Calculated properties

compound, system, theory, remark, result
amorphous In-Ga oxide (In:Ga = 1:2), "O atom (bonded to 2 In and 2 Ga; 3.42 Å from the defect) at interstitial H (charge -1; as a hydroxyl; nearest metals Ga at 2.3 Å, Ga at 2.5 Å, In at 2.5 Å, Ga at 2.9 Å and In at 3.0 Å)", LAK on r²SCAN geometries, "such values missed their lab check; a learned potential made the glass; metals trap two of the electrons, and in HSE06 such forms are almost never as stable as charge +1; includes a lasting rearrangement of the glass", quadrupole coupling C_Q of ¹⁷O 1.56 MHz
amorphous ternary oxide containing gallium and zinc in a mole ratio of 1 to 1, "O atom (bonded to 2 Ga and 1 Zn at 1.82 to 2.01 Å), pristine structure from quench run 3", r²SCAN, such values missed their lab check; a learned potential made the glass, quadrupole coupling C_Q of ¹⁷O 5.78 MHz; field-gradient asymmetry η 0.55
amorphous ternary oxide containing indium and gallium in a mole ratio of 2 to 1, "O atom (bonded to 2 In and 1 Ga; 2.72 Å from the defect) at an O vacancy holding one H (charge -1; as H on metal; the missing O was bonded to 2 In and 2 Ga; nearest metals In at 1.9 Å, Ga at 1.9 Å, Ga at 2.1 Å, In at 2.6 Å and Ga at 3.5 Å)", r²SCAN, "such values missed their lab check; a learned potential made the glass; metals trap two of the electrons, and in HSE06 such forms are almost never as stable as charge +1", quadrupole coupling C_Q of ¹⁷O 5.49 MHz; field-gradient asymmetry η 0.31
amorphous In-Zn oxide (In:Zn = 2:1), "O atom (bonded to 2 In and 2 Zn; 3.75 Å from the defect) at an O vacancy holding two H (charge +2; as one H on metal and a hydroxyl; the missing O was bonded to 4 In; nearest metals In at 1.9 Å, In at 2.0 Å, In at 2.4 Å, In at 2.6 Å and In at 3.3 Å)", r²SCAN, "such values missed their lab check; a learned potential made the glass; includes a lasting rearrangement of the glass; the sign means little, as η is near 1", quadrupole coupling C_Q of ¹⁷O -4.12 MHz; field-gradient asymmetry η 0.97
amorphous Ga-Zn oxide (Ga:Zn = 5:1), "O atom (bonded to 3 Ga; 2.97 Å from the defect) at an O vacancy holding one H (charge +1; as H on metal; the missing O was bonded to 3 Ga; nearest metals Ga at 1.9 Å, Ga at 2.0 Å, Ga at 2.3 Å, Ga at 3.4 Å and Ga at 3.4 Å)", HSE06 on r²SCAN geometries, such values missed their lab check; a learned potential made the glass, quadrupole coupling C_Q of ¹⁷O 3.88 MHz
amorphous ternary oxide containing indium and zinc in a mole ratio of 1 to 5, "O atom (bonded to 1 In and 3 Zn; 3.32 Å from the defect) at an O vacancy holding two H (charge +2; as one H on metal and a hydroxyl; the missing O was bonded to 4 Zn; nearest metals Zn at 1.7 Å, Zn at 2.0 Å, Zn at 2.2 Å, Zn at 2.6 Å and In at 3.1 Å)", HSE06 on r²SCAN geometries, such values missed their lab check; a learned potential made the glass; includes a lasting rearrangement of the glass, quadrupole coupling C_Q of ¹⁷O -2.83 MHz
amorphous In-Ga-Zn oxide (In:Ga:Zn = 2:1:3), "O atom (bonded to 1 Ga and 2 Zn; 2.97 Å from the defect) at an O vacancy holding one H (charge -1; as H on metal; the missing O was bonded to 2 In and 2 Zn; nearest metals Zn at 1.8 Å, Zn at 1.9 Å, In at 2.4 Å, In at 3.1 Å and Zn at 3.5 Å)", r²SCAN, "such values missed their lab check; a learned potential made the glass; the structure isn't a minimum in HSE06; it may ionize in a larger cell; metals trap two of the electrons, and in HSE06 such forms are almost never as stable as charge +1", quadrupole coupling C_Q of ¹⁷O 4.83 MHz; field-gradient asymmetry η 0.20
amorphous phase of InGaZnO4 (3 K/ps quench), "O atom (bonded to 2 In, 1 Ga and 1 Zn; 3.96 Å from the defect) at interstitial H (charge -1; as a hydroxyl; nearest metals Zn at 2.5 Å, In at 2.6 Å, In at 2.7 Å, In at 2.7 Å and In at 2.7 Å)", LAK on r²SCAN geometries, "such values missed their lab check; a learned potential made the glass; metals trap two of the electrons, and in HSE06 such forms are almost never as stable as charge +1; includes a lasting rearrangement of the glass", quadrupole coupling C_Q of ¹⁷O 2.01 MHz
amorphous ternary oxide containing indium and zinc in a mole ratio of 1 to 3, "O atom (bonded to 2 In and 2 Zn; 3.39 Å from the defect) at an O vacancy with one H 3.7 Å away (charge -1; as H on metal; the missing O was bonded to 4 Zn; the metals nearest to the vacant site are Zn at 1.3 Å, Zn at 1.7 Å, Zn at 1.7 Å, Zn at 2.8 Å and In at 3.3 Å)", r²SCAN, "such values missed their lab check; a learned potential made the glass; it may ionize in a larger cell; metals trap two of the electrons, and in HSE06 such forms are almost never as stable as charge +1; includes a lasting rearrangement of the glass", quadrupole coupling C_Q of ¹⁷O -1.38 MHz; field-gradient asymmetry η 0.59
amorphous In-Ga-Zn oxide (In:Ga:Zn = 1:4:1), "O atom (bonded to 2 Ga and 1 Zn; 2.90 Å from the defect) at an O vacancy holding two H (charge 0; as two H on metals; the missing O was bonded to 1 In, 1 Ga and 1 Zn; nearest metals Ga at 1.7 Å, Zn at 2.1 Å, In at 2.3 Å, Ga at 3.3 Å and Ga at 3.7 Å)", HSE06 on r²SCAN geometries, such values missed their lab check; a learned potential made the glass, quadrupole coupling C_Q of ¹⁷O 6.51 MHz
amorphous ternary oxide containing gallium and zinc in a mole ratio of 1 to 2, "O atom (bonded to 4 Zn; 3.96 Å from the defect) at an O vacancy (charge +2; the missing O was bonded to 1 Ga and 2 Zn; nearest metals Zn at 2.1 Å, Zn at 2.1 Å, Ga at 2.5 Å, Zn at 2.9 Å and Zn at 3.3 Å)", LAK on r²SCAN geometries, such values missed their lab check; a learned potential made the glass; includes a lasting rearrangement of the glass, quadrupole coupling C_Q of ¹⁷O -2.49 MHz
non-crystalline In–Ga–Zn oxide with [In]:[Ga]:[Zn] = 2:3:1, "O atom (bonded to 1 In, 1 Ga and 2 Zn at 1.87 to 2.11 Å), pristine structure from quench run 6", HSE06 on r²SCAN geometries, such values missed their lab check; a learned potential made the glass, quadrupole coupling C_Q of ¹⁷O -2.82 MHz